Computed values

We ran r²SCAN on HfTiSb in P4/nmm and found that its interband ε2 (0.5 eV) is 40, its interband ε2 (0.75 eV) is 31, its interband ε2 (1 eV) is 28, its interband ε2 (1.25 eV) is 23, its interband ε2 (1.5 eV) is 24 and its interband ε2 (2 eV) is 20.
When C12H14N2O4Zn in P-1 is calculated with r2SCAN+rVV10, the electrons per atom (filled shells, N 2p) is 3.2, the band centre from the valence band top (filled shells, N 2p) is -4.93 eV, the electrons per atom (filled shells, H 1s) is 0.6, the band centre from the valence band top (filled shells, H 1s) is -5.65 eV, the electrons per atom (filled shells, Zn 3d) is 9.9 and the band centre from the valence band top (filled shells, Zn 3d) is -5.27 eV.